ordered ZnTe$_{0.5}$Se$_{0.5}$ (#160) | Boltzmann equation in r²SCAN+rVV10 | Wigner coherence term as a fraction of the total lattice thermal conductivity at 300 K (r2SCAN, Boltzmann transport) 0.70 % | κ$_{ph}$ anisotropy ratio (max/min, 300 K, r2SCAN-BTE) 1.06 | smallest principal value of the lattice thermal conductivity tensor at 300 K from the Boltzmann transport equation with r²SCAN 11.53 W m-1 K-1 | mean relative spectral width of the phonon modes at 300 K from Boltzmann transport theory at the r²SCAN level 1.06 % | r2SCAN BTE lattice thermal conductivity at 300 K, averaged over x, y and z 12.00 W m-1 K-1
KNaSO$_4$ (#156) | r²SCAN+rVV10 | crystallographic density D$_x$ 2.79 g/cm3 | energy relative to competing phases 14 meV atom⁻¹ | E$_{coh}$ 4.40 eV per atom
MnFeSiO4 (Pnma), temperature: 300 | r²SCAN+U | Γ$_{4ph}$/Γ$_{total}$ of heat-carrying phonons at 300 K (r2SCAN+U, BTE) 9.9 % | phonon mean free path at 50% cumulative lattice thermal conductivity at 300 K (BTE, r2SCAN+U) 14.3 nm
parkerite-type Pd$_3$Bi$_2$Se$_2$ | r²SCAN+rVV10 | average volume per atom 21.8 Å³ per atom
Nd$_2$Rh$_4$Sn$_3$ (#64) | r²SCAN (remark: 4f levels left out) | computed VBM–CBM gap 0.00 eV
CuFeO$_3$ (#148) | r²SCAN+U | shear modulus G 92 GPa | Young's modulus E 241 GPa
KSmO$_2$ (#166), (0001) face | r²SCAN | surface energy σ 0.72 J m-2
PtSnO$_4$ (#10) | r²SCAN | bulk modulus B 214 GPa
Pb4La2O7 (P-1) | HSE06 | total magnetic moment per atom 0.00 μB per atom
BiAl(BO3)2 (C2), (001) surface | r²SCAN | surface energy σ 0.93 J m-2
Ta$_5$Ge$_3$ (#140) | r²SCAN | bulk modulus B 210 GPa
LiCd$_2$InTe$_4$ (#121) | an optimally tuned hybrid with spin-orbit coupling | computed VBM–CBM gap 2.14 eV
Bi3SbSe6 (P21/m) | perturbation theory (r²SCAN) | electronic relative permittivity ε$_{el}$ provided to AMSET 14.5
Mn$_3$Ir$_5$ (#65) | r²SCAN | ΔE$_f$ -0.33 eV per atom
SrLaMgTaO6 (Pc) | r²SCAN | crystallographic density D$_x$ 6.90 g/cm3 | energy relative to competing phases -10 meV atom⁻¹ | E$_{coh}$ 6.65 eV per atom
HfV$_2$Ga$_4$ (#139) | r²SCAN | average volume per atom 15.3 Å³ per atom
Y$_8$C$_3$N (#166), (01$\bar{1}$5) face | r²SCAN | surface energy σ 1.04 J m-2
GaCr$_4$Te$_8$ (#216) | r²SCAN | average volume per atom 27.8 Å³ per atom
Sc$_2$TiO$_5$ (#62) | r²SCAN | ΔE$_f$ -3.58 eV per atom
PbSnS$_2$ (#11) | HSE06 | computed VBM–CBM gap 1.21 eV [experimental value: PbSnS2 (Pnma): optical gap 1.05 eV]
Nd$_5$ThSb$_6$ (#12) | phonons alone in r²SCAN, at 300 K | electron mean free path λ at 300 K (r2SCAN) 17.0 nm
Li2PtO2 (Immm) | r²SCAN (remark: with spin-orbit coupling) | energy relative to competing phases 40 meV atom⁻¹
Sn$_2$OF$_5$ (#12) | r²SCAN+rVV10 | crystallographic density D$_x$ 5.16 g/cm3 | energy relative to competing phases -13 meV atom⁻¹ | E$_{coh}$ 4.31 eV per atom
Ti$_4$NbGe$_3$ (#140), (001) face | r²SCAN | surface energy σ 1.83 J m-2